First-principles data

We ran PBEsol ΔSCF on r²SCAN+rVV10 geometries on a surface Co atom (bonded to 7 Si, and to O of the adsorbate; 0.7 Å below the adsorbate-free surface's top heavy atom) beside intact adsorbed HCHO on bare CoSi2(111), ending in a Si-Co-Si trilayer (coverage 0.91 per nm²) (remark: its lab check passed, but had no case like this) and found that its binding energy offset of the cobalt 2p3/2 photoemission peak from the substrate's own peak is -0.37 eV.